Relaxed structures from a DFT study of Al on Zn's site at the threading edge (a-type) dislocation in ZnO (P63mc)

They can include metastable forms and reference structures, such as a clean host or a free molecule. Learned potentials proposed many of the starting structures, and made any amorphous part.

Carriers that the clean core traps (340 O and 340 Zn atoms, charge -2), relaxed in r2SCAN:
680
Lattice="27.3351 0 0 1.646 28.0585 -0.0001 0 0 10.4225" pbc="T T T"
Zn 19.766 11.292 0.003
Zn 22.876 11.289 0.002
Zn 7.668 12.101 -0.001
Zn 21.316 14.105 0.005
Zn 6.098 14.915 -0.001
Zn 9.221 14.906 0
Zn 19.808 16.998 -0.001
Zn 4.518 17.717 0
Zn 10.786 17.709 0.001
Zn 7.655 17.764 0.002
Zn 9.257 20.557 -0.001
Zn 21.323 19.699 0.156
O 9.121 9.221 1.94
O 6.186 9.269 1.931
O 4.567 12.002 1.946
O 19.829 17.047 1.949
O 22.804 17.02 1.945
O 18.567 20.184 1.945
O 24.062 20.163 1.943
O 19.638 0.176 1.979
O 23.018 0.199 1.978
O 16.259 0.253 1.978
O 26.452 0.331 1.975
O 12.834 0.437 1.978
O 2.571 0.514 1.977
O 9.405 0.629 1.983
O 6.005 0.656 1.982
O 17.962 2.923 1.976
O 21.328 2.893 1.976
O 24.71 2.944 1.974
O 14.579 3.035 1.975
O 0.802 3.081 1.974
O 11.149 3.239 1.98
O 4.258 3.29 1.98
O 7.704 3.454 1.994
O 19.667 5.641 1.973
O 22.997 5.644 1.973
O 16.337 5.713 1.972
O 26.348 5.724 1.971
O 2.411 5.892 1.97
O 12.973 5.862 1.971
O 9.531 6.143 1.982
O 5.878 6.204 1.985
O 21.326 8.442 1.969
O 18.146 8.494 1.968
O 24.51 8.494 1.967
O 15.012 8.639 1.964
O 27.649 8.647 1.963
O 3.349 8.883 1.95
O 11.969 8.85 1.956
O 19.771 11.306 1.966
O 22.872 11.302 1.965
O 16.703 11.456 1.963
O 25.943 11.452 1.962
O 1.617 11.7 1.957
O 13.691 11.685 1.959
O 10.741 11.969 1.95
O 7.668 12.12 1.953
O 21.316 14.127 1.959
O 24.358 14.246 1.956
O 18.279 14.263 1.958
O 15.285 14.522 1.959
O 27.351 14.521 1.956
O 3.009 14.778 1.956
O 12.293 14.76 1.959
O 6.095 14.924 1.961
O 9.227 14.916 1.961
O 25.757 17.336 1.95
O 16.872 17.353 1.954
O 1.431 17.573 1.958
O 13.863 17.569 1.961
O 4.516 17.719 1.963
O 10.79 17.713 1.965
O 7.656 17.765 1.966
O 21.33 19.994 1.996
O 15.554 20.365 1.956
O 27.062 20.351 1.951
O 2.854 20.478 1.96
O 6.047 20.547 1.966
O 9.256 20.549 1.967
O 12.438 20.484 1.963
O 21.28 22.735 1.995
O 17.784 22.921 1.979
O 24.784 22.884 1.975
O 14.357 23.13 1.973
O 28.239 23.091 1.969
O 4.295 23.227 1.97
O 10.994 23.248 1.973
O 7.649 23.28 1.973
O 19.596 25.527 1.984
O 22.971 25.506 1.983
O 26.409 25.643 1.976
O 16.164 25.708 1.978
O 2.529 25.827 1.974
O 12.737 25.901 1.977
O 5.952 25.962 1.976
O 9.343 25.987 1.978
Zn 23.06 21.829 2.54
Zn 19.494 21.88 2.546
Zn 16.244 2.136 2.593
Zn 19.637 2.054 2.595
Zn 23.03 2.079 2.594
Zn 26.454 2.212 2.593
Zn 12.819 2.325 2.592
Zn 2.575 2.4 2.592
Zn 9.382 2.526 2.594
Zn 6.015 2.551 2.594
Zn 17.985 4.793 2.597
Zn 21.332 4.763 2.598
Zn 24.69 4.816 2.596
Zn 14.622 4.908 2.593
Zn 0.748 4.953 2.593
Zn 11.201 5.113 2.594
Zn 4.2 5.163 2.597
Zn 7.7 5.358 2.599
Zn 19.72 7.502 2.605
Zn 22.933 7.505 2.604
Zn 16.533 7.568 2.603
Zn 26.128 7.577 2.602
Zn 1.919 7.707 2.596
Zn 13.413 7.688 2.598
Zn 4.925 7.903 2.59
Zn 10.393 7.866 2.596
Zn 18.187 10.347 2.607
Zn 21.32 10.295 2.609
Zn 24.457 10.346 2.606
Zn 15.114 10.492 2.601
Zn 27.537 10.499 2.6
Zn 3.209 10.729 2.589
Zn 12.106 10.7 2.591
Zn 9.161 11.05 2.607
Zn 6.149 11.091 2.604
Zn 22.877 13.147 2.605
Zn 19.753 13.15 2.606
Zn 16.69 13.307 2.599
Zn 25.951 13.301 2.598
Zn 13.698 13.54 2.594
Zn 1.609 13.555 2.592
Zn 4.598 13.84 2.602
Zn 10.708 13.809 2.603
Zn 7.658 13.954 2.611
Zn 21.309 15.958 2.603
Zn 18.241 16.106 2.595
Zn 24.393 16.086 2.593
Zn 15.285 16.38 2.595
Zn 27.35 16.378 2.592
Zn 3.022 16.628 2.6
Zn 12.278 16.611 2.602
Zn 6.099 16.773 2.607
Zn 9.208 16.765 2.608
Zn 22.775 18.842 2.594
Zn 19.865 18.874 2.599
Zn 16.994 19.212 2.589
Zn 25.632 19.192 2.588
Zn 1.327 19.432 2.592
Zn 13.96 19.428 2.595
Zn 4.467 19.579 2.598
Zn 7.651 19.625 2.601
Zn 10.831 19.572 2.6
Zn 16.027 22.19 2.569
Zn 26.552 22.169 2.562
Zn 2.626 22.337 2.58
Zn 12.651 22.343 2.586
Zn 5.982 22.415 2.59
Zn 9.314 22.417 2.592
Zn 21.28 24.62 2.587
Zn 17.839 24.795 2.585
Zn 24.72 24.753 2.584
Zn 14.406 25.005 2.588
Zn 28.178 24.963 2.586
Zn 4.27 25.103 2.589
Zn 11.02 25.123 2.593
Zn 7.653 25.156 2.593
Zn 19.577 27.416 2.591
Zn 22.977 27.391 2.592
Zn 26.41 27.526 2.59
Zn 16.151 27.595 2.59
Zn 2.531 27.709 2.59
Zn 5.965 27.847 2.592
Zn 12.723 27.788 2.592
Zn 9.345 27.871 2.595
Zn 7.638 8.36 2.766
O 4.907 7.904 4.546
O 19.845 18.826 4.542
O 22.784 18.802 4.537
O 19.638 2.071 4.583
O 23.029 2.1 4.582
O 16.246 2.154 4.583
O 26.454 2.238 4.58
O 12.819 2.344 4.584
O 2.574 2.422 4.583
O 9.386 2.528 4.589
O 6.011 2.554 4.589
O 17.988 4.809 4.578
O 21.332 4.78 4.579
O 24.687 4.836 4.577
O 14.626 4.924 4.578
O 0.744 4.974 4.576
O 11.201 5.129 4.583
O 4.203 5.183 4.585
O 7.705 5.322 4.601
O 19.722 7.51 4.573
O 22.931 7.514 4.572
O 16.537 7.573 4.569
O 26.122 7.584 4.567
O 1.911 7.712 4.559
O 13.418 7.69 4.562
O 10.4 7.866 4.554
O 7.626 8.06 4.606
O 18.184 10.343 4.571
O 21.32 10.295 4.572
O 24.459 10.344 4.57
O 15.108 10.484 4.566
O 27.542 10.492 4.565
O 3.214 10.731 4.556
O 12.098 10.697 4.56
O 6.167 11.047 4.551
O 9.14 11 4.557
O 19.748 13.141 4.567
O 22.881 13.138 4.566
O 16.677 13.292 4.564
O 25.963 13.288 4.562
O 1.621 13.546 4.562
O 13.685 13.53 4.564
O 4.613 13.82 4.561
O 10.691 13.787 4.564
O 7.657 13.931 4.564
O 21.308 15.938 4.557
O 18.227 16.081 4.555
O 24.403 16.066 4.552
O 15.279 16.366 4.565
O 27.354 16.367 4.561
O 3.03 16.614 4.566
O 12.268 16.595 4.569
O 6.102 16.759 4.57
O 9.203 16.75 4.571
O 17 19.2 4.56
O 25.622 19.185 4.557
O 1.327 19.418 4.566
O 13.961 19.413 4.57
O 4.467 19.569 4.572
O 7.651 19.617 4.574
O 10.83 19.562 4.574
O 19.452 21.904 4.589
O 23.109 21.866 4.588
O 16.009 22.19 4.578
O 26.574 22.174 4.573
O 2.634 22.34 4.575
O 12.645 22.342 4.578
O 5.984 22.418 4.578
O 9.313 22.418 4.579
O 21.279 24.604 4.6
O 17.835 24.812 4.586
O 24.726 24.776 4.585
O 14.404 25.019 4.581
O 28.181 24.984 4.579
O 4.271 25.118 4.579
O 11.019 25.134 4.581
O 7.653 25.167 4.581
O 19.578 27.426 4.588
O 22.977 27.404 4.588
O 16.149 27.614 4.584
O 26.411 27.551 4.582
O 2.531 27.734 4.581
O 12.723 27.801 4.584
O 5.963 27.862 4.583
O 9.343 27.883 4.585
Zn 5.933 6.248 5.144
Zn 19.637 0.188 5.201
Zn 23.016 0.215 5.198
Zn 16.259 0.267 5.197
Zn 26.452 0.355 5.196
Zn 2.573 0.539 5.196
Zn 12.833 0.457 5.196
Zn 9.405 0.64 5.197
Zn 6.004 0.668 5.197
Zn 17.961 2.934 5.198
Zn 21.327 2.905 5.199
Zn 14.576 3.049 5.194
Zn 24.711 2.959 5.196
Zn 0.805 3.102 5.192
Zn 4.264 3.313 5.19
Zn 11.145 3.256 5.191
Zn 7.703 3.436 5.193
Zn 19.666 5.642 5.198
Zn 22.998 5.646 5.197
Zn 16.33 5.713 5.19
Zn 26.356 5.726 5.188
Zn 2.433 5.897 5.169
Zn 12.956 5.862 5.174
Zn 9.494 6.163 5.153
Zn 21.325 8.434 5.207
Zn 18.145 8.484 5.206
Zn 24.51 8.484 5.205
Zn 15.013 8.624 5.201
Zn 27.647 8.633 5.2
Zn 11.975 8.838 5.196
Zn 3.338 8.875 5.192
Zn 6.191 9.227 5.201
Zn 9.1 9.172 5.208
Zn 19.766 11.292 5.214
Zn 22.876 11.289 5.214
Zn 16.693 11.441 5.207
Zn 25.951 11.438 5.207
Zn 1.621 11.689 5.199
Zn 13.684 11.671 5.2
Zn 10.728 11.944 5.201
Zn 4.578 11.981 5.199
Zn 7.668 12.101 5.21
Zn 21.316 14.105 5.216
Zn 18.263 14.241 5.209
Zn 24.374 14.227 5.208
Zn 15.271 14.51 5.2
Zn 27.363 14.513 5.198
Zn 12.28 14.744 5.205
Zn 3.02 14.765 5.203
Zn 6.098 14.915 5.211
Zn 9.221 14.906 5.212
Zn 19.808 16.998 5.21
Zn 22.821 16.979 5.208
Zn 25.762 17.338 5.195
Zn 16.864 17.35 5.197
Zn 1.436 17.567 5.204
Zn 13.856 17.56 5.207
Zn 4.518 17.717 5.211
Zn 10.786 17.709 5.212
Zn 7.655 17.764 5.213
Zn 18.577 20.184 5.198
Zn 24.046 20.164 5.199
Zn 15.56 20.366 5.204
Zn 27.056 20.357 5.2
Zn 2.849 20.486 5.206
Zn 12.443 20.488 5.209
Zn 6.045 20.556 5.209
Zn 9.257 20.557 5.21
Zn 21.283 22.699 5.204
Zn 17.783 22.938 5.201
Zn 24.787 22.903 5.199
Zn 14.361 23.146 5.199
Zn 28.236 23.111 5.197
Zn 4.292 23.246 5.201
Zn 7.649 23.297 5.203
Zn 10.997 23.264 5.203
Zn 19.6 25.53 5.199
Zn 22.967 25.509 5.199
Zn 16.165 25.727 5.198
Zn 26.409 25.666 5.198
Zn 2.528 25.853 5.198
Zn 12.738 25.919 5.199
Zn 5.951 25.982 5.199
Zn 9.344 26.005 5.2
Zn 21.324 19.699 5.367
O 6.186 9.269 7.142
O 19.638 0.176 7.191
O 23.018 0.2 7.189
O 16.259 0.253 7.189
O 26.451 0.331 7.187
O 12.834 0.438 7.19
O 2.571 0.514 7.188
O 9.405 0.629 7.194
O 6.005 0.656 7.194
O 17.962 2.923 7.187
O 21.328 2.893 7.187
O 24.71 2.944 7.186
O 14.579 3.035 7.187
O 0.802 3.081 7.186
O 11.149 3.239 7.191
O 4.258 3.29 7.192
O 7.704 3.454 7.206
O 19.667 5.641 7.184
O 22.997 5.644 7.184
O 16.337 5.713 7.183
O 26.348 5.724 7.182
O 2.411 5.892 7.181
O 12.973 5.862 7.182
O 9.531 6.143 7.194
O 5.878 6.204 7.196
O 21.326 8.442 7.18
O 18.146 8.494 7.179
O 24.51 8.494 7.179
O 15.012 8.64 7.175
O 27.649 8.647 7.174
O 3.349 8.883 7.161
O 11.969 8.85 7.167
O 9.121 9.221 7.151
O 19.771 11.306 7.177
O 22.872 11.302 7.177
O 16.703 11.456 7.175
O 25.943 11.452 7.173
O 1.617 11.7 7.168
O 13.691 11.685 7.17
O 4.567 12.002 7.157
O 10.741 11.969 7.162
O 7.668 12.12 7.164
O 21.316 14.127 7.17
O 24.358 14.246 7.167
O 18.279 14.263 7.17
O 15.285 14.522 7.17
O 27.351 14.521 7.167
O 3.009 14.778 7.167
O 12.293 14.76 7.17
O 6.095 14.924 7.172
O 9.227 14.916 7.173
O 19.829 17.047 7.16
O 22.804 17.02 7.156
O 25.757 17.336 7.162
O 16.872 17.353 7.166
O 1.431 17.573 7.169
O 13.863 17.569 7.173
O 4.516 17.719 7.174
O 10.791 17.713 7.176
O 7.656 17.765 7.177
O 21.331 19.994 7.208
O 18.567 20.185 7.156
O 24.062 20.163 7.154
O 15.554 20.365 7.168
O 27.062 20.351 7.162
O 2.854 20.478 7.171
O 6.047 20.547 7.177
O 9.256 20.549 7.178
O 12.438 20.484 7.175
O 21.28 22.735 7.206
O 17.784 22.922 7.19
O 24.784 22.884 7.187
O 14.356 23.13 7.184
O 28.239 23.091 7.18
O 4.295 23.227 7.182
O 10.993 23.248 7.184
O 7.649 23.28 7.184
O 19.596 25.527 7.195
O 22.971 25.506 7.194
O 26.409 25.643 7.188
O 16.164 25.708 7.189
O 2.529 25.827 7.185
O 12.737 25.901 7.189
O 5.952 25.962 7.187
O 9.343 25.987 7.189
Zn 16.244 2.136 7.804
Zn 19.637 2.054 7.806
Zn 23.03 2.079 7.805
Zn 26.454 2.212 7.804
Zn 12.819 2.325 7.803
Zn 2.575 2.4 7.804
Zn 9.382 2.526 7.805
Zn 6.015 2.551 7.806
Zn 17.985 4.793 7.808
Zn 21.332 4.763 7.809
Zn 24.69 4.816 7.807
Zn 14.622 4.908 7.805
Zn 0.748 4.953 7.804
Zn 11.201 5.113 7.805
Zn 4.2 5.163 7.808
Zn 7.7 5.358 7.81
Zn 19.72 7.502 7.816
Zn 22.933 7.505 7.816
Zn 16.533 7.568 7.814
Zn 26.128 7.577 7.813
Zn 1.919 7.707 7.808
Zn 13.413 7.688 7.809
Zn 4.925 7.903 7.802
Zn 10.393 7.866 7.807
Zn 18.187 10.347 7.818
Zn 21.32 10.295 7.82
Zn 24.457 10.346 7.818
Zn 15.114 10.492 7.812
Zn 27.537 10.499 7.811
Zn 3.209 10.729 7.8
Zn 12.106 10.7 7.803
Zn 9.161 11.05 7.818
Zn 6.149 11.091 7.815
Zn 22.877 13.146 7.816
Zn 19.753 13.15 7.817
Zn 16.69 13.307 7.811
Zn 25.951 13.301 7.809
Zn 13.698 13.54 7.805
Zn 1.609 13.555 7.804
Zn 4.598 13.84 7.814
Zn 10.708 13.809 7.814
Zn 7.658 13.954 7.822
Zn 21.309 15.958 7.814
Zn 18.241 16.106 7.807
Zn 24.393 16.086 7.805
Zn 15.285 16.38 7.806
Zn 27.35 16.378 7.803
Zn 3.022 16.628 7.811
Zn 12.278 16.611 7.813
Zn 6.099 16.773 7.818
Zn 9.208 16.765 7.819
Zn 22.775 18.841 7.806
Zn 19.866 18.875 7.81
Zn 16.994 19.212 7.8
Zn 25.632 19.192 7.799
Zn 1.328 19.432 7.803
Zn 13.96 19.428 7.807
Zn 4.467 19.579 7.809
Zn 7.651 19.625 7.812
Zn 10.831 19.572 7.811
Zn 23.058 21.827 7.751
Zn 19.493 21.881 7.757
Zn 16.026 22.19 7.78
Zn 26.552 22.169 7.773
Zn 2.626 22.337 7.792
Zn 12.65 22.343 7.797
Zn 5.982 22.415 7.802
Zn 9.314 22.417 7.804
Zn 21.28 24.62 7.799
Zn 17.839 24.796 7.796
Zn 24.72 24.753 7.795
Zn 14.406 25.005 7.799
Zn 28.178 24.963 7.797
Zn 4.27 25.103 7.801
Zn 11.02 25.123 7.804
Zn 7.653 25.156 7.805
Zn 19.577 27.416 7.802
Zn 22.977 27.392 7.803
Zn 26.41 27.526 7.802
Zn 16.151 27.595 7.801
Zn 2.531 27.709 7.801
Zn 5.965 27.847 7.803
Zn 12.723 27.788 7.803
Zn 9.345 27.871 7.807
Zn 7.638 8.36 7.977
O 22.784 18.802 9.748
O 19.638 2.071 9.795
O 23.029 2.1 9.793
O 16.246 2.154 9.794
O 26.454 2.238 9.791
O 12.819 2.344 9.795
O 2.574 2.422 9.794
O 9.386 2.528 9.801
O 6.011 2.554 9.8
O 17.988 4.809 9.789
O 21.332 4.78 9.79
O 24.687 4.836 9.789
O 14.626 4.924 9.789
O 0.744 4.974 9.788
O 11.201 5.129 9.795
O 4.203 5.183 9.796
O 7.705 5.322 9.812
O 19.722 7.51 9.784
O 22.931 7.514 9.783
O 16.537 7.573 9.78
O 26.122 7.584 9.778
O 1.911 7.712 9.77
O 13.418 7.69 9.773
O 4.907 7.904 9.757
O 10.4 7.866 9.765
O 7.626 8.06 9.818
O 18.184 10.343 9.782
O 21.32 10.295 9.784
O 24.459 10.344 9.781
O 15.108 10.484 9.778
O 27.542 10.492 9.776
O 3.214 10.731 9.767
O 12.098 10.697 9.771
O 6.167 11.047 9.762
O 9.14 11 9.768
O 19.748 13.141 9.779
O 22.881 13.138 9.778
O 16.677 13.292 9.776
O 25.963 13.288 9.774
O 1.621 13.546 9.773
O 13.685 13.53 9.776
O 4.613 13.82 9.772
O 10.691 13.787 9.775
O 7.657 13.931 9.776
O 21.308 15.938 9.768
O 18.227 16.081 9.766
O 24.403 16.066 9.764
O 15.279 16.366 9.776
O 27.354 16.367 9.773
O 3.03 16.614 9.778
O 12.268 16.595 9.781
O 6.102 16.759 9.781
O 9.203 16.75 9.782
O 19.845 18.826 9.753
O 17 19.2 9.771
O 25.621 19.185 9.768
O 1.327 19.418 9.778
O 13.961 19.413 9.782
O 4.467 19.569 9.783
O 7.651 19.617 9.786
O 10.83 19.562 9.785
O 19.452 21.904 9.8
O 23.109 21.866 9.799
O 16.01 22.19 9.789
O 26.574 22.174 9.784
O 2.634 22.34 9.786
O 12.645 22.342 9.79
O 5.984 22.418 9.789
O 9.313 22.418 9.79
O 21.279 24.603 9.811
O 17.835 24.812 9.797
O 24.726 24.777 9.796
O 14.404 25.019 9.793
O 28.181 24.984 9.79
O 4.271 25.118 9.791
O 11.019 25.134 9.793
O 7.653 25.167 9.792
O 19.578 27.426 9.8
O 22.977 27.404 9.799
O 16.149 27.614 9.795
O 26.411 27.551 9.794
O 2.531 27.734 9.792
O 12.723 27.801 9.795
O 5.963 27.862 9.794
O 9.343 27.883 9.796
Zn 19.637 0.188 10.412
Zn 23.016 0.215 10.409
Zn 16.259 0.267 10.408
Zn 26.452 0.355 10.407
Zn 2.573 0.539 10.407
Zn 12.833 0.457 10.407
Zn 9.405 0.64 10.408
Zn 6.004 0.668 10.408
Zn 17.961 2.934 10.41
Zn 21.327 2.905 10.411
Zn 14.576 3.049 10.405
Zn 24.711 2.959 10.407
Zn 0.805 3.102 10.403
Zn 4.264 3.313 10.401
Zn 11.145 3.256 10.402
Zn 7.703 3.436 10.405
Zn 19.666 5.642 10.409
Zn 22.998 5.646 10.408
Zn 16.33 5.713 10.402
Zn 26.356 5.726 10.399
Zn 2.433 5.897 10.381
Zn 12.956 5.862 10.385
Zn 5.933 6.248 10.356
Zn 9.494 6.163 10.365
Zn 21.325 8.434 10.418
Zn 18.145 8.484 10.417
Zn 24.51 8.484 10.416
Zn 15.013 8.624 10.412
Zn 27.647 8.633 10.411
Zn 11.975 8.838 10.407
Zn 3.338 8.875 10.404
Zn 6.191 9.227 10.412
Zn 9.1 9.172 10.419
Zn 16.693 11.441 10.418
Zn 25.951 11.438 10.418
Zn 1.621 11.689 10.41
Zn 13.684 11.671 10.411
Zn 10.728 11.944 10.412
Zn 4.578 11.981 10.41
Zn 18.263 14.241 10.42
Zn 24.374 14.227 10.419
Zn 15.272 14.51 10.411
Zn 27.363 14.513 10.409
Zn 12.28 14.744 10.416
Zn 3.021 14.765 10.414
Zn 22.821 16.979 10.42
Zn 25.762 17.338 10.406
Zn 16.864 17.351 10.409
Zn 1.436 17.567 10.416
Zn 13.856 17.56 10.418
Zn 18.577 20.184 10.41
Zn 24.046 20.163 10.411
Zn 15.56 20.366 10.415
Zn 27.056 20.357 10.411
Zn 2.849 20.486 10.417
Zn 12.443 20.488 10.42
Zn 6.045 20.556 10.42
Zn 21.283 22.699 10.416
Zn 17.783 22.938 10.412
Zn 24.787 22.903 10.409
Zn 14.361 23.146 10.411
Zn 28.236 23.111 10.408
Zn 4.292 23.246 10.412
Zn 7.649 23.297 10.415
Zn 10.997 23.264 10.414
Zn 19.6 25.53 10.411
Zn 22.966 25.508 10.411
Zn 16.165 25.727 10.409
Zn 26.409 25.666 10.409
Zn 2.528 25.853 10.409
Zn 12.738 25.919 10.41
Zn 5.951 25.982 10.41
Zn 9.344 26.005 10.411
